Simulation summary

According to DD-r2SCANH with spin-orbit coupling, the lithium strontium titanium oxide Li$_{2}$SrTiO$_{4}$ (I$\bar{4}$2m, no. 121) has an energy by which the lowest direct gap exceeds the band gap with the DD-r2SCANH functional of 0.04 eV. According to DD-r2SCANH with spin-orbit coupling, the barium oxide BaO (R3m, no. 160) has an energy by which the lowest direct gap exceeds the band gap with the DD-r2SCANH functional of 0.01 eV. At the DD-r2SCANH level, the beryllium vanadium oxide BeV$_{2}$O$_{6}$ (C2, no. 5) shows an energy by which the lowest direct gap exceeds the band gap with the DD-r2SCANH functional of 0.12 eV. At the DD-r2SCANH with spin-orbit coupling level, RbMo2SbO8 (Cc) shows an energy by which the lowest direct gap exceeds the band gap with the DD-r2SCANH functional of 0.04 eV. At the DD-r2SCANH with spin-orbit coupling level, NaSr2SbS4 (Cm) shows an energy by which the lowest direct gap exceeds the band gap with the DD-r2SCANH functional of 0.00 eV. According to DD-r2SCANH with spin-orbit coupling, the lithium mercury oxide Li$_{2}$HgO$_{2}$ (I4/mmm, no. 139) has an energy by which the lowest direct gap exceeds the band gap with the DD-r2SCANH functional of 0.56 eV. According to DD-r2SCANH with spin-orbit coupling, the lithium gallium sulfide LiGaS$_{2}$ (I$\bar{4}$2d, no. 122) has an energy by which the lowest direct gap exceeds the band gap with the DD-r2SCANH functional of 0.00 eV. At the DD-r2SCANH with spin-orbit coupling level, Ba$_{2}$YTiO$_{5}$(OH) (Cm, no. 8) shows an energy by which the lowest direct gap exceeds the band gap with the DD-r2SCANH functional of 0.03 eV. According to DD-r2SCANH with spin-orbit coupling, NaSbTe$_{2}$ (R$\bar{3}$m, no. 166) has an energy by which the lowest direct gap exceeds the band gap with the DD-r2SCANH functional of 0.19 eV. At the DD-r2SCANH with spin-orbit coupling level, YGeSbO6 (P312) shows an energy by which the lowest direct gap exceeds the band gap with the DD-r2SCANH functional of 0.25 eV. At the DD-r2SCANH with spin-orbit coupling level, Rb$_{2}$LiYBr$_{6}$ elpasolite (Fm$\bar{3}$m, no. 225) shows an energy by which the lowest direct gap exceeds the band gap with the DD-r2SCANH functional of 0.00 eV. According to DD-r2SCANH with spin-orbit coupling, BaZn$_{3}$V$_{2}$O$_{8}$(OH)$_{2}$ (R$\bar{3}$m, no. 166) has an energy by which the lowest direct gap exceeds the band gap with the DD-r2SCANH functional of 0.18 eV. At the DD-r2SCANH with spin-orbit coupling level, ThNCl (P4/nmm, no. 129) shows an energy by which the lowest direct gap exceeds the band gap with the DD-r2SCANH functional of 0.31 eV. According to DD-r2SCANH with spin-orbit coupling, K3TlF4 (I4/mmm) has an energy by which the lowest direct gap exceeds the band gap with the DD-r2SCANH functional of 0.00 eV. According to DD-r2SCANH with spin-orbit coupling, cubic perovskite BaTiO$_{3}$ has an energy by which the lowest direct gap exceeds the band gap with the DD-r2SCANH functional of 0.03 eV. At the DD-r2SCANH with spin-orbit coupling level, rutile GeO$_{2}$ shows an energy by which the lowest direct gap exceeds the band gap with the DD-r2SCANH functional of 0.00 eV.